InGaZnO4 in a low-density amorphous state at 4.75 g/cm³, O atom (bonded to 1 In and 2 Zn at 1.86 to 2.00 Å), non-defective cell, melt-quench realization 6 | r2SCAN with semicore states (remark: such values missed their lab check; a learned potential made the glass) | quadrupole coupling C_Q of ¹⁷O: 4.71 MHz
H adlayer on the Si-terminated t-MoSi2(112) surface, supercell area of 1.24 nm² | optB88-vdW//rev-vdW-DF2 (remark: not checked against measurements; the surface itself rearranges) | mean formation energy per adsorbate (14.5 per nm², against H2(g)): -0.18 eV | mean formation energy per adsorbate (16.9 per nm², against H2(g)): -0.13 eV | mean formation energy per adsorbate (19.4 per nm², against H2(g)): -0.10 eV
hydroxylated (101) surface of α-cristobalite SiO2, 4.9 OH nm⁻², all single silanols, reaction O-SiMe2(NMe2)* + MeOH → O-SiMe2(OMe)* + HNMe2 (co-reactant's ligand exchange; following O-H* + SiMe2(NMe2)2 → O-SiMe2(NMe2)* + HNMe2; the grafted Si is bonded to one O of the surface), 1.63 nm² supercell | HSE06-D3(BJ)//r2SCAN+rVV10 (remark: not checked against measurements) | adsorption energy before reaction (negative if bound): -0.80 eV | reaction energy (from the separated reactants to the separated products): -0.27 eV | reaction energy (from the separated reactants to the separated products, at the best site found): -0.40 eV
pristine p(2×2)-reconstructed Si(100) with buckled dimers, C atom (bonded to 3 H and N; one of 8 alike) of intact adsorbed Ti(NMe2)4, coverage 0.85 × 10¹⁴ cm⁻² | r2SCAN on r2SCAN+rVV10 geometries (remark: partly dissociated, with a bond stretched by over 18%) | Bader charge of C (ground state): 0.31 e | Bader charge of C (with the core hole, counting its charge): -0.80 e | adsorbate's gain of Bader electrons with the core hole (which overstates the charge transfer): 0.18 | range of the initial-state C 1s shifts over the like atoms (highest less lowest): 0.32 eV
an O vacancy near the interface of amorphous Al2O3 on amorphous In3GaZn2O8, 2.4 Å into the amorphous In3GaZn2O8 from interface 2, total charge +1, reaction: H in the O vacancy → the vacancy + H on a nearby anion | HISS + transition-state theory with a kT/h prefactor (remark: one path at one site in one model; may include a change elsewhere in the stack; not checked against measurements) | log10 of the zero-point-corrected forward rate per second (at 125 °C): -2.1 | log10 of the zero-point-corrected forward rate per second (at 400 °C): 4.3 | log10 of the zero-point-corrected reverse rate per second (at 125 °C): -0.2 | log10 of the zero-point-corrected reverse rate per second (at 400 °C): 5.4
amorphous mixed oxide of indium, gallium and zinc in the atomic proportions 3:2:1, Ga atom (bonded to 4 O at 1.82 to 2.01 Å), non-defective cell, melt-quench realization 1 | r2SCAN with semicore states (remark: such values missed their lab check; a learned potential made the glass; the sign means little, as η is near 1) | quadrupole coupling C_Q of ⁷¹Ga: -24.9 MHz
Ba-doped polar orthorhombic HfO2 (Pca2₁) with Ba on 6.25% of cation sites and charge-compensating vacancies on 3.12% of O sites, relaxed lattice parameters and positions (zero stress), one Hf30Ba2O62 SQS, no configurational averaging | LDA (remark: not checked against measurements) | lattice constant a: 5.226 Å | lattice constant b: 4.973 Å | lattice constant c: 5.054 Å
amorphous mixed oxide of indium, gallium and zinc in the atomic proportions 1:1:4, O atom (bonded to 1 In, 1 Ga and 2 Zn; 2.81 Å from the defect) at an O vacancy holding one H (charge +1; as H on metal; the missing O was bonded to 1 In and 2 Zn; nearest metals Zn at 1.8 Å, In at 2.0 Å, Zn at 3.0 Å, Zn at 3.1 Å and Ga at 3.1 Å) | HSE06 on r2SCAN geometries (remark: such values missed their lab check; a learned potential made the glass) | quadrupole coupling C_Q of ¹⁷O: 3.00 MHz
BiAlO3 perovskite, fully relaxed, R3c, pseudocubic setting, a ≤ b ≤ c | GGA-PBEsol (remark: not checked against measurements) | mean bond angle at the anions that join octahedra: 163.0 degrees | largest deviation of a cell angle from 90°: 0.4 degrees
cyclo[C(CC)CHCHC(CH)CHCH]* + * → cyclo[C(C)CHCHC(CC)CHCH]* + H* over Ru(0001) | rev-vdW-DF2 | C-H distance in the transition state (breaking bond): 1.64 Å | magnitude of the transition state's imaginary frequency (rigid slab): 782 cm-1 | net Bader charge on the adsorbate in the transition state: -1.50 e | zero-point correction to the forward barrier: -0.18 eV
clean (010)-oriented NiSi surface (Pnma convention, b shorter than a and c), surface Ni atom (bonded to 4 Si, and to Ge of the adsorbate; 0.1 Å above the adsorbate-free surface's top heavy atom) beside reacted GeCl4 (split into Cl3Ge (on Ni and Si) and Cl (on Si)), coverage 0.89 × 10¹⁴ cm⁻² | PBEsol ΔSCF on r2SCAN+rVV10 geometries (remark: its lab check passed, but had no case like this; the thin slab distorts; the surface is metastable, as it has a lower form; its calibration, in a metal, may not carry over; other products may be lower) | core-level Ni 2p3/2 binding energy (from the Fermi level, calibrated to one measured line): 853.33 eV
gaseous WCl4Br, name: bromotetrachlorotungsten | binary-encounter-Bethe (BEB) theory on Hartree-Fock orbitals with an ωB97M-V threshold (remark: not checked against measurements; its ionization threshold is unsure; Hartree-Fock's electronic state may differ from DFT's) | electron-impact ionization rate coefficient (Maxwellian electrons, kT = 2 eV): 3.3e-16 m³/s | electron-impact ionization rate coefficient (Maxwellian electrons, kT = 3 eV): 3.1e-15 m³/s | electron-impact ionization rate coefficient (Maxwellian electrons, kT = 5 eV): 2.3e-14 m³/s | electron-impact ionization rate coefficient (Maxwellian electrons, kT = 10 eV): 1.3e-13 m³/s